Cu2O(100) with 5.6 bridging OH per nm² (a model of copper's native oxide), reaction O-H* + Ru(tmm)(CO)3 → O-Ru(CO)3(tmm·H)* (Ru(tmm)(CO)3 = tricarbonyl(trimethylenemethane)ruthenium) at a full inhibitor layer of aniline (bound by aniline + OH* → C6H6N* + H2O; 4.2 per nm²), less one molecule per cell,, 1.43 nm² cell
functional: rev-vdW-DF2//r2SCAN+rVV10
remark: not checked against measurements; from a constrained structure, not a true saddle
transition-state energy relative to the separated reactants: 1.46 eV
surface reaction barrier starting from the adsorbed state: 1.95 eV
ΔE_TS = E_TS(with inhibitor) − E_TS(without inhibitor), best site on each surface: 1.06 eV

bare ruthenium(0001), reaction Ru(tmm)(CO)3 → Ru(tmm)(CO)2* + CO* (Ru(tmm)(CO)3 = tricarbonyl(trimethylenemethane)ruthenium) at a full inhibitor layer of aniline (bound by aniline → C6H6N* + ½ H2; 1.9 per nm²), surface cell area 1.57 nm²
functional: rev-vdW-DF2//r2SCAN+rVV10
remark: not checked against measurements
transition-state energy relative to the separated reactants: -3.21 eV
surface reaction barrier starting from the adsorbed state: 0.12 eV
ΔE_TS = E_TS(with inhibitor) − E_TS(without inhibitor), best site on each surface: 0.12 eV
reaction energy to the adsorbed products, relative to the separated reactants: -3.57 eV

amorphous HfO2 with 6.7 OH per nm², reaction O-H* + Hf(MeCp)2Me(OMe) → O-Hf(MeCp)2(OMe)* + CH4 (Hf(MeCp)2Me(OMe) = methoxo(methyl)bis(methylcyclopentadienyl)hafnium) at a full inhibitor layer of acetylacetone (enol) (bound by Hacac + OH* → C5H7O2* + H2O; 3.3 per nm²), less one molecule per cell,, 1.19 nm² cell
functional: optB88-vdW//r2SCAN+rVV10
remark: not checked against measurements; an unconfirmed saddle; one patch of a glass that a learned potential made
transition-state energy relative to the separated reactants: 0.77 eV
surface reaction barrier starting from the adsorbed state: 1.89 eV
ΔE_TS = E_TS(with inhibitor) − E_TS(without inhibitor), best site on each surface: 1.42 eV

amorphous Ta2O5 with 4.7 OH per nm², reaction C2H3O2* + H2O → AcOH + OH* at a full inhibitor layer of acetic acid (bound by AcOH + OH* → C2H3O2* + H2O; 3.9 per nm²), 1.27 nm² cell
functional: optB88-vdW//r2SCAN+rVV10
remark: r2SCAN+rVV10 missed its lab check on layers' densities and losses; one patch of a glass that a learned potential made; the reference surface relaxed to a lower form; the slab has a lower form
transition-state energy relative to the separated reactants: -0.91 eV
reaction energy to the adsorbed products, relative to the separated reactants: -0.92 eV
ΔE_rxn (separated reactants → separated products): 0.54 eV
desorption energy E_des of the gas-phase product: 1.46 eV

a-SiC:H with 42 at.% H (modeled as Si40C44H60), reaction Si-H + NH3 → Si-NH2 + H2 of one molecule with one Si-H bond, for one reaction site picked to give a low-energy transition state, where H bonded to 1 Si is displaced from Si bonded to 1 H and 3 C, breaking a 1.5 Å bond
functional: r2SCAN on r2SCAN+rVV10 geometries
remark: barely checked against measurements; the glass is a bond-switching model; other bonds change too; probably about 0.2 eV too low, to judge by coupled cluster on molecules
TS energy (relative to the isolated molecule and bare glass): 1.75 eV
E_TS − E(lowest state of the molecule beside the bond): 1.80 eV

a-SiO2 with an OH site density of 4.1 sites/nm², reaction O-H* + Ru(EtCp)2 → O-Ru(EtCp)* + EtCpH (Ru(EtCp)2 = bis(ethylcyclopentadienyl)ruthenium) at a full inhibitor layer of acetylacetone (enol) (bound by Hacac → C5H7O2* + H*; 0.7 per nm²), surface cell area 1.45 nm²
functional: HSE06-D3(BJ)//r2SCAN+rVV10
remark: not checked against measurements; one patch of a glass that a learned potential made; the slab has a lower form
transition-state energy relative to the separated reactants: 1.01 eV
surface reaction barrier starting from the adsorbed state: 2.16 eV
reaction energy to the adsorbed products, relative to the separated reactants: -0.08 eV
ΔE_rxn (separated reactants → separated products): 1.89 eV

bare Mo(110), reaction [CH2O]* + HfCl4 → Cl* + [CH2O]HfCl3* at a full inhibitor layer of trimethoxy(propyl)silane (bound by Si(nPr)(OMe)3 → SiC5H13O2* + CH2O* + ½ H2; 2.0 per nm²), 1.54 nm² cell
functional: rev-vdW-DF2//r2SCAN+rVV10
remark: not checked against measurements
transition-state energy relative to the separated reactants: 0.48 eV
surface reaction barrier starting from the adsorbed state: 0.91 eV
reaction energy to the adsorbed products, relative to the separated reactants: -0.65 eV

amorphous Si3N4 film surface with NH2 and NH site densities of 4.3 and 4.3 nm⁻², respectively, reaction N-H* + HfCp2Cl2 → N-Hf(C5H5)2Cl* + HCl (HfCp2Cl2 = dichlorobis(cyclopentadienyl)hafnium) at a full inhibitor layer of acetylacetone (enol) (bound by Hacac + NH2* → C5H7O2* + NH3; 3.4 per nm²), less one molecule per cell,, surface cell area 1.16 nm²
functional: rev-vdW-DF2//r2SCAN+rVV10
remark: not checked against measurements; from a constrained structure, not a true saddle; its edge-sharing tetrahedra may be unusually reactive; one patch of a glass that a learned potential made; the products lie above the transition state; the slab has a lower form
transition-state energy relative to the separated reactants: 1.91 eV
ΔE_TS = E_TS(with inhibitor) − E_TS(without inhibitor), best site on each surface: 1.86 eV

a-Al2O3 with an OH site density of 7.2 sites/nm², reaction O-[C4H12NSi]* + Mo(NMe2)4 → O-Mo(NMe2)3* + [C4H12NSi]NMe2 (Mo(NMe2)4 = tetrakis(dimethylamido)molybdenum) at a full inhibitor layer of bis(dimethylamino)dimethylsilane (bound by SiMe2(NMe2)2 + H* → SiC4H12N* + C2H7N; 1.8 per nm²), less one molecule per cell,, surface cell area 1.11 nm²
functional: rev-vdW-DF2//r2SCAN+rVV10
remark: not checked against measurements; from a constrained structure, not a true saddle; one patch of a glass that a learned potential made; the slab has a lower form; the true top may be higher
transition-state energy relative to the separated reactants: 1.57 eV

bare tungsten(110), reaction [C4H12NSi]* + MoCp2H2 → H* + [C4H12NSi]MoH(C5H5)2* (MoCp2H2 = bis(cyclopentadienyl)dihydridomolybdenum) at a full inhibitor layer of bis(dimethylamino)dimethylsilane (bound by SiMe2(NMe2)2 → SiC4H12N* + C2H6N*; 1.3 per nm²), surface cell area 1.48 nm²
functional: rev-vdW-DF2//r2SCAN+rVV10
remark: not checked against measurements; from a constrained structure, not a true saddle
transition-state energy relative to the separated reactants: 2.23 eV
surface reaction barrier starting from the adsorbed state: 2.83 eV

otherwise Cl-terminated Ge(001)-(2×1), reaction SiH4(g) → SiH3* + H* (dissociative adsorption) at the two atoms of one dimer (bare Ge and bare Ge), 2.56 nm² supercell
functional: rev-vdW-DF2//r2SCAN+rVV10
remark: r2SCAN+rVV10 missed its lab check on barriers
transition-state energy relative to the separated reactants: 0.23 eV
reverse activation energy: 1.56 eV

a-C:H network whose H atomic fraction is 36% (represented by C96H54), reaction C=C + HF → C(F)-CH of one molecule with one C=C bond, typical-bond average, N = 3
functional: rev-vdW-DF2 on r2SCAN+rVV10 geometries
remark: barely checked against measurements; the glass is a bond-switching model; probably about 0.2 eV too low, to judge by coupled cluster on molecules
TS energy (relative to the isolated molecule and bare glass): 1.77 eV
E_TS − E(lowest state of the molecule beside the bond): 1.67 eV

bare Co(0001), reaction Ru(EtCp)2 → C14H17Ru* + H* (by C-H scission; Ru(EtCp)2 = bis(ethylcyclopentadienyl)ruthenium) at a full inhibitor layer of ethanol (bound by EtOH → C2H5O* + ½ H2; 5.4 per nm²), 1.47 nm² cell
functional: rev-vdW-DF2//r2SCAN+rVV10
remark: not checked against measurements; an unconfirmed saddle; the inhibitors move aside, over an unknown barrier
transition-state energy relative to the separated reactants: 2.22 eV
surface reaction barrier starting from the adsorbed state: 2.77 eV
ΔE_TS = E_TS(with inhibitor) − E_TS(without inhibitor), best site on each surface: 2.60 eV

pristine (100) surface of TiN, reaction Ru(dmbd)(CO)3 → Ru(dmbd)(CO)2* + CO* (Ru(dmbd)(CO)3 = tricarbonyl(2,3-dimethylbutadiene)ruthenium) at a full inhibitor layer of butanal (bound by butanal → C4H7O* + ½ H2; 5.6 per nm²), less one molecule per cell,, surface cell area 1.78 nm²
functional: optB88-vdW//r2SCAN+rVV10
remark: not checked against measurements; a higher saddle may lie on the way; a spectator ligand has slipped on or left its metal; from a constrained structure, not a true saddle
transition-state energy relative to the separated reactants: 1.40 eV
ΔE_TS = E_TS(with inhibitor) − E_TS(without inhibitor), best site on each surface: 2.24 eV

Si44N62H26 model of a-SiN:H with 20% hydrogen content, reaction Si-H + NH3 → Si-NH2 + H2 of one molecule with one Si-H bond, cleavage of one 1.48 Å bond chosen for a low-lying transition state, the Si under attack having one H neighbor at 1.48 Å and three N at 1.78, 1.81 and 1.82 Å, the leaving H bonded to 1 Si
functional: PBE0-D3(BJ) on r2SCAN+rVV10 geometries
remark: barely checked against measurements; the glass is a bond-switching model; probably about 0.2 eV too low, to judge by coupled cluster on molecules
TS energy (relative to the isolated molecule and bare glass): 0.77 eV
E_TS − E(lowest state of the molecule beside the bond): 1.45 eV

hydroxylated monoclinic ZrO2(-111), with 4.5 bridging OH per nm², reaction O-H* + Hf(NMe2)4 → O-Hf(NMe2)3* + HNMe2 (Hf(NMe2)4 = tetrakis(dimethylamido)hafnium) at a full inhibitor layer of acetic acid (bound by AcOH + OH* → C2H3O2* + H2O; 4.5 per nm²), less one molecule per cell,, 1.33 nm² cell
functional: optB88-vdW//r2SCAN+rVV10
remark: not checked against measurements; from a constrained structure, not a true saddle
transition-state energy relative to the separated reactants: -1.33 eV
ΔE_TS = E_TS(with inhibitor) − E_TS(without inhibitor), best site on each surface: 0.89 eV

amorphous InGaZnO4, reaction In-O + H2O → In-OH + H-O of one molecule with one In-O bond, at one 2.19 Å bond picked as typical, with the attacked In bonded to 6 O, and the leaving O to 4 In at angles of 108°, 112° and 139° to the bond
functional: r2SCAN on r2SCAN+rVV10 geometries
remark: barely checked against measurements; a learned potential made the glass; probably about 0.2 eV too low, to judge by coupled cluster on molecules; the search is unsure in glasses with a metal; the attacked bond doesn't fully break
TS energy (relative to the isolated molecule and bare glass): 1.38 eV

amorphous Si2N2O, reaction Si-O + H2O → Si-OH + H-O of one molecule with one Si-O bond, at one 1.64 Å bond picked as typical, with the attacked Si bonded to 1 O and 3 N, and the leaving O to 2 Si at an angle of 114° to the bond
functional: PBE0-D3(BJ) on r2SCAN+rVV10 geometries
remark: barely checked against measurements; a learned potential made the glass; probably about 0.2 eV too low, to judge by coupled cluster on molecules; the attacked bond doesn't fully break
TS energy (relative to the isolated molecule and bare glass): 2.04 eV

bare copper(111), reaction [C2H4S]H* + RuO4 → [C2H4S]ORuO2(OH)* at a full inhibitor layer of ethanethiol (bound by EtSH → C2H5S* + ½ H2; 6.1 per nm²), surface cell area 1.48 nm²
functional: r2SCAN+rVV10
remark: not checked against measurements
transition-state energy relative to the separated reactants: 0.02 eV

AlN(0001) with 75% of the surface Al atoms bearing NH2 and 25% bearing NH3, reaction Ru(PhEt)(Et-chd) → Ru(PhEt)* + Et-chd (Ru(PhEt)(Et-chd) = (1-ethyl-1,4-cyclohexadiene)(ethylbenzene)ruthenium), surface cell area 1.00 nm²
functional: HSE06-D3(BJ)//r2SCAN+rVV10
remark: r2SCAN+rVV10 missed its lab check on barriers; a lower path may exist; from a constrained structure, not a true saddle; the polar slab has an unscreened field
transition-state energy relative to the separated reactants: 1.14 eV

hydrogenated amorphous silicon carbonitride (SiCN:H) with 39% H (modelled as Si36N22C28H54), reaction Si-C + H2S → Si-SH + H-C of one molecule with one Si-C bond, mean over 3 typical bonds
functional: rev-vdW-DF2 on r2SCAN+rVV10 geometries
remark: barely checked against measurements; the glass is a bond-switching model; probably about 0.2 eV too low, to judge by coupled cluster on molecules; many such bonds gave no path
TS energy (relative to the isolated molecule and bare glass): 2.52 eV
E_TS − E(lowest state of the molecule beside the bond): 2.05 eV

stepped (000-1) surface of 4H-SiC (bilayer step height), all other surface sites capped by H, reaction SiH2(g) + CH3* → CH2(SiH3)* (insertion in a surface bond) at a surface Si atom at a step's edge, with an H-terminated Si neighbour, 2.62 nm² supercell
functional: ωB97M-V//r2SCAN+rVV10 with a CCSD(T) cluster correction
remark: not checked against measurements; a structure isn't fully relaxed
transition-state energy relative to the separated reactants: 0.71 eV

Hf2Si2O5N2 (amorphous), reaction Si-O + HF → Si-F + H-O of one molecule with one Si-O bond, representative site, bond length 1.68 Å, first shell of attacked Si: 2 O + 2 N, first shell of leaving O: 1 Si + 2 Hf at 92° and 127° to the bond
functional: rev-vdW-DF2 on r2SCAN+rVV10 geometries
remark: barely checked against measurements; a learned potential made the glass; other bonds change too; probably about 0.2 eV too low, to judge by coupled cluster on molecules; the search is unsure in glasses with a metal; the highest of 2 saddles; the attacked bond doesn't fully break; a higher saddle may lie on the way
TS energy (relative to the isolated molecule and bare glass): 0.75 eV
E_TS − E(lowest state of the molecule beside the bond): 0.96 eV